Calculated properties

Substitutional Sb on the N site (Sb_N) in N5 Ta4 (I4/m) (the lowest of the inequivalent sites, rich limits set by the pure elements or spontaneous vacancies, ignoring other compounds) was studied in RPBE on r²SCAN geometries (remark: not checked against measurements), where its heat of solution of bulk antimony at the Ta-rich limit equals 5.48 eV and its heat of solution of bulk antimony at the N-rich limit equals 6.89 eV.
Within r²SCAN+rVV10, a single Fe adatom on bare GaN(10-10) (remark: a lower site may have been missed) is found to have a shortest adatom–N bond length at the saddle point of the hop with the lowest activation energy of 2.10 Å, a hTS of the easiest hop (zero at the clean surface's outermost atom) of 1.29 Å, a QTAIM (Bader) charge at the saddle point of the lowest-barrier hop of 0.54 e and a magnitude of the adatom's Hirshfeld spin moment at the transition state of the lowest-barrier hop of 3.70 μ_B.
A defect pair of substitutional Si on the La site and a H interstitial defect (Si_La–H_i) in hexagonal La2O3 (P-3m1) (charge 0, atom: O with 1 Si at 1.65 Å and 3 La at 2.67 to 2.75 Å, 1.6 Å from the defect) was studied in PBEsol ΔSCF on r²SCAN geometries (remark: such values missed their lab check), where its O 1s core-level shift relative to the same site in the perfect crystal equals 1.05 eV and its O 1s BE shift referenced to the mean over O sites in the pristine host equals 1.17 eV.
A surface N atom (bonded to 5 Ta, and to Co of the adsorbate; 0.5 Å below the adsorbate-free surface's top heavy atom) beside intact adsorbed CoCp2 on uncovered, distorted (100) face of TaN in its cubic phase (coverage 0.65 per nm²) was studied in r²SCAN+rVV10 (remark: the thin slab distorts; the surface is metastable, as it has a lower form; partly dissociated, with a bond stretched by over 18%), where its shortest N–Ta bond length equals 2.18 Å, its max. N-Ta bond distance equals 2.31 Å and its distance from surface N to the bonded Co atom of the adsorbate equals 1.98 Å.
Within r²SCAN+rVV10, the band of the O-H stretch of hydrogen-bonded OH bonded to two Al (one mode per cell) at the reacting site before the step Ru(dmbd)(CO)3 → Ru(dmbd)(CO)2* + CO (dmbd = 2,3-dimethylbutadiene) on hydroxylated α-Al2O3(0001), with 15.3 bridging OH per nm² (1.4 nm² cell) (remark: such values missed their lab check in r2SCAN+rVV10) is found to have a ν̃_harm of 3584 cm⁻¹ and a vibrational wavenumber in the harmonic approximation with hydrogen exchanged for deuterium of 2609 cm⁻¹.
A surface Zn atom (bonded to 3 F and O, and to O of the adsorbate; 1.3 Å below the adsorbate-free surface's top heavy atom) beside reacted hexafluoroacetylacetone (enol) (split into C5HF6O2 (on Zn) and H (on O)) on fluorinated wurtzite ZnO(10-10), with 11.9 F per nm² (coverage 0.75 per nm²) was studied in HSE06 ΔSCF on r²SCAN+rVV10 geometries (remark: its lab check passed, but had no case like this; the surface is metastable, as it has a lower form; other products may be lower), where its Zn 2p3/2 core-level shift with respect to the substrate line equals 0.42 eV.
A defect pair of substitutional Si on the Hf site and an O vacancy (Si_Hf–V_O) in monoclinic HfO2 (P21/c) (on the O site with 3 Hf neighbours at a mean 2.08 Å, net spin 1 μB at charge +1 and 0 μB at charge 0, in a metastable form at charge 0) was studied in r2SCAN (remark: one charge is never the lowest (negative U); such energies were too low in their lab check), where its E_abs for electron photoemission to the conduction band from q = 0 (vertical) equals 2.55 eV.
A defect pair of substitutional Mg on the Si site and substitutional S on the O site (Mg_Si–S_O) in α-quartz SiO2 (charge +1, spin 1/2, about C1 symmetry, nucleus: O with 1 Si at 1.57 Å and 1 Mg at 1.84 Å, 3.06 Å from the atom with the most spin) was studied in DD-PBE0 on HSE06 geometries (remark: this charge is never the stable one), where its ¹⁷O isotropic hyperfine coupling constant equals -4.30 MHz, its ¹⁷O anisotropic HFCC A_aniso (A∥ = A_iso + 2A_aniso) equals -1.29 MHz, its quadrupolar coupling constant χ of oxygen-17 equals -2.67 MHz and its net spin within the atom's Voronoi cell equals 0.008 electrons.